Calculated properties

| formula | symmetry | functional | result |
|---|---|---|---|
| C14H12ClNO2S | P-1 | r²SCAN+rVV10 | nitrogen 2p occupation number per atom 3.6; barycentre of the filled part of the N 2p band referenced to the valence band edge E$_{v}$ -6.65 eV; sulfur 3p occupation number per atom 3.9; barycentre of the filled part of the S 3p band referenced to the valence band edge E$_{v}$ -3.10 eV; chlorine 3p occupation number per atom 5.1; barycentre of the filled part of the Cl 3p band referenced to the valence band edge E$_{v}$ -3.53 eV |
| Cs$_{2}$LiPuAt$_{6}$ | Fm$\bar{3}$m, #225 | r²SCAN+rVV10 | formation enthalpy -1.31 eV per atom |
| C$_{12}$H$_{19}$NO$_{2}$ | Cc, #9 | r²SCAN+rVV10 | nitrogen 2p occupation number per atom 3.5; barycentre of the filled part of the N 2p band referenced to the valence band edge E$_{v}$ -4.89 eV |
| Sr$_{3}$SnGe$_{3}$ | Cmcm, #63 | r²SCAN | theoretical band-gap energy 0.00 eV |